When Pb18ZrTiO22 (I4, No. 79) is calculated with HSE06+D3, the theoretical E_gap with SO coupling is 2.27 eV, the density is 9.40 g cm⁻³ and the ΔE vs. competing phases is 21 meV/atom.

When Ag16Cu8P8TeS31 (P1, No. 1) is calculated with r2SCANh, the theoretical E_gap with SO coupling is 2.04 eV, the density is 4.64 g cm⁻³ and the ΔE vs. competing phases is 15 meV/atom.

When ScGa11Al4P16 (I-42m) is calculated with r2SCANh, the theoretical E_gap with SO coupling is 2.22 eV, the density is 3.56 g cm⁻³ and the ΔE vs. competing phases is 56 meV/atom.

When Sr24Hf6O35Se (P1, No. 1) is calculated with HSE06, the theoretical E_gap with SO coupling is 4.47 eV.